DFT results

DFT (r2SCAN) run on chalcopyrite SnZnN₂, (101) slab, top layer a half layer of N, then Zn, N and Sn finished: change in distance of the outermost N atoms from the slab midplane on relaxation = -0.06 Å